Q: What does GGA-PBEsol give for the band of the O-H stretch of weakly hydrogen-bonded OH bonded to Si (the higher in wavenumber of 2 such; 2 modes per cell) at the reacting site before the step O-SiMe3* + AlCl3 → O-AlCl2* + SiMe3Cl (earlier: SiMe3(NMe2) binds at O-H and loses NMe2 as HNMe2) on α-cristobalite SiO2(101) with 4.9 single silanols per nm² (1.6 nm² cell) (remark: such values missed their lab check in r2SCAN+rVV10)?
A: The harmonic freq. (intensity-weighted avg.) is 3575 cm⁻¹.